Computed values

Within LDA, GeGaAsSe (P3m1) is found to have a formation energy of -0.27 eV per atom.